Simulation summary

Task: estimate the r²SCAN result for wurtzite manganese mononitride (+2% biaxial strain in the (0001) plane, other dimensions held).
Answer: magnetic moment 1.16 μB per atom

Q: What does GGA-PBEsol give for Cu2FeGeTe4 [I-42m] (at 4 GPa)?
A: The magnetic moment is 0.41 μB per atom.